Within PBEsol ΔSCF on r²SCAN geometries, S on O's site in InGaZnO4 (P2/m) (Ga and Zn ordered in rows, charge 0, on the O site with 1 Ga at 1.94 Å and 3 In at 2.21 to 2.23 Å, atom: O with 2 Ga at 1.92 to 1.93 Å and 2 Zn at 2.03 Å, 4.2 Å from the defect) (remark: such values missed their lab check) is found to have an O 1s core-level shift relative to the same site in the perfect crystal of 0.26 eV and an O 1s XPS chemical shift vs. the mean of all oxygen sites in the defect-free crystal of 0.35 eV.
Within harmonic transition-state theory on RPBE//rev-vdW-DF2, the reaction HCOO* → CO2* + H* on Mo(321) is found to have a 200 °C forward rate constant, log10(k/s⁻¹) of 1.6, a 300 °C forward rate constant, log10(k/s⁻¹) of 3.6, a 400 °C forward rate constant, log10(k/s⁻¹) of 4.9 and a log10 of the reverse rate constant in s⁻¹ at 300 °C, per site at unit coverages of 2.5.
Within transition-state theory on rev-vdW-DF2//r²SCAN+rVV10 (no better than guessing on published processes), the initial uptake of MoO2Cl2 after the inhibitor bis(dimethylamino)dimethylsilane (100 Pa; a full layer wherever it stays) on bare Mo(110) versus amorphous SiO2 with 4.1 OH per nm² (precursor at 10 Pa) (remark: this method missed its lab check on sticking probabilities; first steps on ideal surfaces, not a film's selectivity; one patch of a glass that a learned potential made; the slab has a lower form; this approach missed its lab check on selectivity; uptake on Mo(110) is rough) is found to have a log10 of the uptake rate ratio of Mo(110) to SiO2 at 250 °C of 6.5.
Within r²SCAN+rVV10, wurtzite AlN co-doped with 25% Mg and 25% Hf on the cation sublattice, with the dopants restricted to every other basal plane (σ = 0, Al24Mg12Hf12N48 supercell) is found to have a static k value perpendicular to the c-axis at fixed strain of 9.69 and an ε_33^S (static) of 11.69.
Within ωB97X-D3(BJ), the gas-phase formation of MoO2ClF and HF from MoO2F2 and HCl by protonolysis is found to have a Mo–Cl internuclear separation for the new bond in the first-listed product of 2.24 Å, a Mayer's bond order for the new molybdenum-chlorine bond in the first-listed product of 0.99, a Hirshfeld charge of Mo in the first product of 0.99 e, a length of the newly formed H–F bond in the second product of 0.93 Å and a Mayer bond order of the new H-F bond in the second product of 0.97.
regular Al–O bond near the interface between amorphous In3GaZn2O8 and amorphous Al2O3 on top of it (0.0 Å into the amorphous Al2O3 from interface 1, total charge 0, reaction: among the atoms of Al-O + HF, a step that breaks Zn-O, Zn-O, O-H, O-Al and Al-O and forms Ga-O, Zn-O, Zn-O, Zn-O, O-H and Al-O) was studied in HISS (remark: one path at one site in one model; a more direct path may be much lower; may include a change elsewhere in the stack; not checked against measurements), where its ΔE‡ (forward) equals 0.62 eV and its activation energy of the reverse reaction equals 0.83 eV.
Within HISS, a Si dangling bond (backed by three Si, a centre of the Pb family) near the interface of SiO2/Si(110) (distance from interface 2 into the Si: 0.9 Å) (remark: one site in one model; the same calculation in HSE06 failed its lab check) is found to have a (+1/0) charge transition level above the Si VBM of 0.24 eV.
Within rev-vdW-DF2, an adlayer of ScCp on Al/Sc-terminated Al3Sc(111) (simulation cell of 2.03 nm² in the surface plane) is found to have a work function at a coverage of 3.4 per nm² of 3.69 eV, a mean Bader partial charge summed over each adsorbate, at 3.4 adsorbates per square nanometer of 0.65 e, a work function at a coverage of 3.9 per nm² of 3.33 eV, a mean Bader partial charge summed over each adsorbate, at 3.9 adsorbates per square nanometer of 0.53 e, a work function at a coverage of 4.4 per nm² of 3.26 eV and a mean Bader partial charge summed over each adsorbate, at 4.4 adsorbates per square nanometer of 0.45 e.
Within rev-vdW-DF2, the reaction TiBr4* + AlH2* → AlH2Br* + TiBr3* on Al-terminated γ-TiAl(110) (remark: this method missed its lab check) is found to have an energy barrier measured from the isolated adsorbed reactants of 0.27 eV.
N at a substitutional site in diamond-cubic germanium (Fd-3m) (ground-state structure at each charge state q) was studied in DD-r²SCAN, where its principal value of the isotropic elastic dipole tensor, P, for q = +1 and E_F = E_VBM (positive = expansive) equals -10.9 eV.
tetragonal P42/nmc HfO2 with Co substituting 6.25% of the cation sites and charge-compensating vacancies on 3.12% of the O sites (0 GPa, Hf30Co2O62 quasirandom supercell, single configuration) was studied in r²SCAN+rVV10 (remark: the tetragonal cell is distorted, and is tetragonal only on average), where its effective coordination of Co atoms equals 5.0, its average bond distance of Co to its bonded neighbors equals 2.062 Å, its effective coordination of Hf atoms equals 6.7, its average bond distance of Hf to its bonded neighbors equals 2.132 Å, its effective coordination of O atoms equals 3.4 and its average bond distance of O to its bonded neighbors equals 2.130 Å.
Within r²SCAN, Ir at the Co position in cobalt disilicide (CoSi2) (Fm-3m) is found to have a relaxation volume V_rel calculated with a supercell of 192 lattice sites of 8.3 Å3, a separation between the defect atom and its nearest Si neighbour of 2.43 Å and a net atomic charge of the Ir defect atom from Bader analysis of -2.65 e.
Within PBE0-D3(BJ)//ωB97X-D3(BJ), the gas-phase oxidative addition Ni(CO)3 + HI → NiHI(CO)3 (remark: the same calculation in ωB97M-V missed its lab check on activation energies; one step's saddle wasn't found in DFT) is found to have a TS enthalpy at 298 K relative to separated reactants (singlet pathway, step 2 of 2) of 4.6 kJ mol⁻¹.
1/6[11-2](111) slip in cadmium telluride (CdTe) (F-43m) (glide set, electron-doped to 10×10²⁰ e⁻/cm³) was studied in HSE06 on r²SCAN geometries (remark: not checked against measurements), where its unstable SFE with out-of-plane relaxation only equals 481 mJ/m² and its γ-surface energy at the full slip vector, atoms relaxed only perpendicular to the slip plane equals 19.4 mJ/m².
Within r²SCAN+rVV10, bis(ethylcyclopentadienyl)ruthenium adsorbed on a full inhibitor layer of diethyl disulfide (bound by Et2S2 → 2 C2H5S*; 2.5 per nm²) on clean ruthenium (0001) surface (lateral cell area: 1.57 nm²) is found to have a nearest molecule-to-inhibitor H-H distance of 2.28 Å, a height of the precursor Ru atom above the topmost heavy atom of the undisturbed layer of 3.3 Å and a q_Bader of the adsorbed molecule of 0.01 e.
Within r²SCAN on HSE06 geometries, Ir at a substitutional site in diamond cubic silicon (Fd-3m) (charge 0, spin 1/2, about C3v symmetry, nucleus: Si with 1 Ir at 2.31 Å and 3 Si at 2.35 to 2.39 Å, 2.31 Å from the atom with the most spin, mean of 3 alike) is found to have an integrated spin magnetization in the atom's Voronoi volume of 0.045 electrons.